First-principles data

| Compound | Space group | Case | Functional | Remark | Result |
|---|---|---|---|---|---|
| substrate-free HfO₂ film with a thickness of 8 cation layers, cut parallel to the (110) plane of the polar Pca21 crystal | - | polar axis c, with 1 × (O added as a peroxide) on each face per 36 Å² cell | LDA on r2SCAN+rVV10 geometries | not checked against measurements | E_surf (mean of both faces, relative to the crystal and free O2 at 0 K) 1.73 J m⁻²; energy with respect to the bulk monoclinic (P21/c) phase and isolated O₂ at 0 K 541.8 meV per cation; parent-crystal ΔE vs. bulk monoclinic (P21/c) 48.6 meV per cation; chemisorption energy per O from O₂ as a peroxo species on the bare film (negative when favoured) -0.319 eV; magnitude of the vacuum potential step across the slab 1.69 eV |
| free-standing rutile (P42/mnm) SnO₂(110) slab with 4 cation layers | - | 2×1 cell, with 2 HCl taken up on each face per 43 Å² cell | PBEsol on r2SCAN+rVV10 geometries | not checked against measurements; sensitive to the arrangement of H | magnitude of the vacuum potential step across the slab 0.00 eV |
| beta-Si3N4 | P63/m | Ge on Si's site | HSE06 hybrid DFT | - | nearest-neighbour Ge–N distance, charge state 0 1.81 Å; displacement of Ge from the lattice site in charge state 0 0.02 Å; nearest-neighbour Ge–N distance, charge state -2 1.94 Å; displacement of Ge from the lattice site in charge state -2 1.64 Å |
| O-vacancy defect in an a-In-Ga-O film composition of In:Ga = 2:1 (atomic) | - | 180-atom sample no. 4 | r2SCAN + transition-state theory | a learned potential made the glass; not checked against measurements | activation energy of diffusion for the defect in the +2 charge state, 100–400 °C 1.46 eV; log10 of the diffusion prefactor in cm²/s (charge +2, 100 to 400 °C) -1.1 |
| initially bare Cu(111), after adsorbing 9.1 O per nm² | - | removal of one surface atom as CuO(g), 0.66 nm² cell | rev-vdW-DF2//r2SCAN+rVV10 | not checked against measurements; a rebuilt layer, which a real surface needn't reach; an upper bound | removal energy of the most easily removed site found, with surface species providing any ligands 4.77 eV |
| the gas-phase dissociative electron attachment e⁻ + ZnMe(OtBu) → Zn(OtBu)⁻ + CH3 | - | - | B2GP-PLYP-D3(BJ)//ωB97X-D3(BJ) | not checked against measurements | thermodynamic threshold energy at 0 K 1.52 eV |
| substrate-free Hf₀.₅Zr₀.₅O₂ film 8 cation layers thick, cut parallel to the (011) plane of the monoclinic P21/c crystal | - | Hf and Zr in alternate planes, 1×2 cell, bare | one-shot HSE06 on r2SCAN+rVV10 orbitals and geometries | not checked against measurements | E_surf (mean of both faces) 1.55 J m⁻²; energy above the bulk monoclinic (P21/c) polymorph 453.5 meV per cation |
| reaction PbO₂(g) → PbO(g) + O(g) | - | - | CCSD(T)//ωB97X-D3(BJ) | not checked against measurements; some of this molecule's thresholds have a large triples correction | energy required to break the bond at T = 0 K 1.67 eV |
| Al₂O₃ | - | O primary knock-on atom (PKA), corundum structure, bonded to 4 Al, 190-atom cell at 0 K, kicked about 3° off [11-20], 24° from pointing at a bonded neighbour, on a line that passes 0.2 Å from the O atom 4.8 Å ahead, one trajectory after a recoil of 42.8 eV | PBEsol on r2SCAN geometries | not checked against measurements | max. PE over trajectory frames (perfect lattice taken as zero) 28.70 eV |
| a-InGaZnO₄ model prepared by cooling at 3 K/ps | - | Ga atom (bonded to 4 O; 2.95 Å from the defect) at an O vacancy holding two H (charge +2; as one H on metal and a hydroxyl; the missing O was bonded to 2 In and 1 Zn; nearest metals In at 2.1 Å, Zn at 2.1 Å, In at 2.2 Å, Ga at 2.9 Å and Zn at 3.4 Å) | HSE06 on r2SCAN geometries | such values missed their lab check; a learned potential made the glass | ⁷¹Ga quadrupolar coupling constant C_Q 17.3 MHz |
| clean ruthenium (0001) surface | - | bis(ethylcyclopentadienyl)ruthenium adsorbed on a full inhibitor layer of methoxytrimethylsilane (bound by SiMe3(OMe) → SiC4H11O* + ½ H2; 2.5 per nm²), less one molecule per cell,, 1.57 nm² cell | r2SCAN+rVV10 | - | nearest-neighbour distance from the molecule's C to surface Ru 2.65 Å; z(Ru, precursor) − z(top heavy atom, undisturbed layer) 0.2 Å; sum of the Bader net atomic charges over the adsorbed molecule 0.01 e |
| Cl substituting for Si at the coincidence interface of C54 TiSi2(001) with two sheets of graphene | - | most stable site, one solute atom per 0.59 nm², matched at 1:4 surface cells, rotated by 0.1°, graphene strained by -2.8% and -3.4%, with a the shortest axis and c the longest | r2SCAN+rVV10 | an idealized interface, with no sites tried inside the graphene | solute-to-nearest-Ti distance for the Cl solute 2.46 Å; solute-to-nearest-Si distance for the Cl solute 2.82 Å; solute-to-nearest-C distance for the Cl solute 3.14 Å; Q_Bader(Cl solute) -0.75 e; V_Voronoi of the Cl solute 19.9 Å^3 |